First-principles data

1. Rh2YB2C [I4/mmm], geometry optimized at the r²SCAN level: LAK + Boltzmann transport with a constant mean free path (remark: not checked against measurements) [ρ(B) − ρ(0)]/ρ(0) (orbital, B ⊥ J, mean of three axes, Bλ = 100 T nm) 1.1 %, [ρ(B) − ρ(0)]/ρ(0) (orbital, B ⊥ J, mean of three axes, Bλ = 1000 T nm) 24 %, orbital Δρ/ρ (B ∥ I, three-axis average, Bℓ = 100 T nm) 0.36 %, orbital Δρ/ρ (B ∥ I, three-axis average, Bℓ = 1000 T nm) 9.0 %